The (10-10) facet of Ni<sub>2</sub>AgIn in P-3m1, No. 164 (10.2 Å film) was studied in PET-OMat-S (machine-learned potential), where its surface energy σ equals 1.2 J m⁻².

Within HSE12s, CuCd<sub>2</sub>GaTe<sub>2</sub>S<sub>2</sub> in C2, No. 5 (remark: doubtful: it includes the strain energy of another functional's geometry) is found to have a mixing energy relative to CuCd<sub>2</sub>GaTe<sub>4</sub> and CuCd<sub>2</sub>GaS<sub>4</sub> in the I-42m structure of 29.78 meV/atom.